reaction IrCp(CO)2(g) + 1/2 H2(g) → Ir(s) + CpH(g) + 2 CO(g) by CCSD(T) with measured sublimation enthalpies → reaction enthalpy at 298 K 0.96 eV
reaction RhCl(CO)2(g) + Al(CH3)3(g) → Rh(s) + Al(CH3)2Cl(g) + 2 CO(g) + CH3(g) by CCSD(T) with measured sublimation enthalpies → reaction enthalpy at 298 K 0.03 eV
reaction 3 Al(C2H5)3(g) + RhF6(g) → RhAl(s) + 2 AlF3(g) + 9 C2H4(g) + 9/2 H2(g) by ωB97M(2) with measured sublimation enthalpies and rev-vdW-DF2's formation energy of the solid (remark: the same calculation in ωB97M-V missed its lab check) → reaction enthalpy at 298 K -12.00 eV
the reaction Ni(acac)2(g) + 3 H2(g) + 2 SiH4(g) → NiSi2(s) + 5 C2H4(g) + 4 H2O(g), acac: acetylacetonate by ωB97M(2) with measured sublimation enthalpies and rev-vdW-DF2's formation energy of the solid (remark: the same calculation in ωB97M-V missed its lab check) → reaction enthalpy at 298 K -0.50 eV
reaction Ti(CH3)Cl3(g) + 3 Al(CH3)3(g) → Al3Ti(s) + 7/2 C2H6(g) + 3 CH3Cl(g) by CCSD(T) with measured sublimation enthalpies and rev-vdW-DF2's formation energy of the solid → reaction enthalpy at 298 K 0.75 eV
the reaction 1/2 [CoCl2]2(g) + 3 SiH3CH3(g) → CoSi2(s) + SiCl2(g) + 3 H2(g) + 3 CH4(g) by ωB97M-V with measured sublimation enthalpies and rev-vdW-DF2's formation energy of the solid (remark: this method missed its lab check) → reaction enthalpy at 298 K -2.65 eV
reaction 2 Ni(acac)2(g) + 7 Al(CH3)3(g) + 4 H2(g) → Ni2Al3(s) + 4 AlH2(acac)(g) + 21 CH3(g), acac: acetylacetonate by CCSD(T) with measured sublimation enthalpies and rev-vdW-DF2's formation energy of the solid → reaction enthalpy at 298 K 27.04 eV
reaction 3 MoH2Cp2(g) + 4/3 SiH3Cl(g) → Mo3Si(s) + 1/3 SiCl4(g) + 6 CpH(g) + 2 H2(g) by ωB97M-V with measured sublimation enthalpies and rev-vdW-DF2's formation energy of the solid (remark: this method missed its lab check) → reaction enthalpy at 298 K -2.61 eV
reaction Co(iPr-dad)2(g) + Si2Cl6(g) → CoSi(s) + 4 CH3CHCH2(g) + SiCl2(g) + 4 HCN(g) + 4 HCl(g), iPr-dad: 1,4-diisopropyl-1,4-diazabutadiene by ωB97M-V with measured sublimation enthalpies and rev-vdW-DF2's formation energy of the solid (remark: this method missed its lab check) → reaction enthalpy at 298 K 9.72 eV
the reaction NbH3Cp2(g) + 2 Si2H6(g) → NbSi2(s) + 2 cyclo[CH(SiH3)CHCHCHCH](g) + 9/2 H2(g) by ωB97M-V with measured sublimation enthalpies and rev-vdW-DF2's formation energy of the solid (remark: this method missed its lab check) → reaction enthalpy at 298 K -1.61 eV
reaction Ru(tmm)(CO)3(g) + 3 [AlH(CH3)2]2(g) → RuAl6(s) + CH3C(CH2)CH3(g) + 3 CO(g) + 2 H2(g) + 12 CH3(g), tmm: trimethylenemethane by ωB97M(2) with measured sublimation enthalpies and rev-vdW-DF2's formation energy of the solid (remark: the same calculation in ωB97M-V missed its lab check) → reaction enthalpy at 298 K 21.67 eV
reaction 2 IrCp(CO)2(g) + 11 AlH3(N(CH3)3)(g) → Ir2Al9(s) + 2 AlCp(g) + 11 N(CH3)3(g) + 4 CO(g) + 33/2 H2(g) by ωB97M(2) with measured sublimation enthalpies and rev-vdW-DF2's formation energy of the solid (remark: the same calculation in ωB97M-V missed its lab check) → reaction enthalpy at 298 K 0.48 eV
reaction 8/3 Ti(CH3)Cl3(g) + 10/3 Al(CH3)3(g) → TiAl2(s) + 5/3 TiCl4(g) + 4/3 Al(CH3)2Cl(g) + 10 CH3(g) by ωB97M-V with measured sublimation enthalpies and rev-vdW-DF2's formation energy of the solid (remark: this method missed its lab check) → reaction enthalpy at 298 K 15.70 eV
reaction 7/6 Al(CH3)3(g) + TiI4(g) → TiAl(s) + 1/6 AlI3(g) + 7/2 CH3I(g) by CCSD(T) with measured sublimation enthalpies and rev-vdW-DF2's formation energy of the solid → reaction enthalpy at 298 K 3.00 eV
reaction TaBr5(g) + 13/4 SiHCl3(g) + 13/4 H2(g) → TaSi2(s) + 5/4 SiBr4(g) + 39/4 HCl(g) by ωB97M-V with measured sublimation enthalpies and rev-vdW-DF2's formation energy of the solid (remark: this method missed its lab check) → reaction enthalpy at 298 K 5.57 eV
reaction Pt(CH3)2(cod)(g) + 2 SiH3Cl(g) → PtSi(s) + SiCl2(g) + 4 C2H2(g) + 5 H2(g) + 2 CH3(g), cod: 1,5-cyclooctadiene by CCSD(T) with measured sublimation enthalpies and rev-vdW-DF2's formation energy of the solid → reaction enthalpy at 298 K 11.06 eV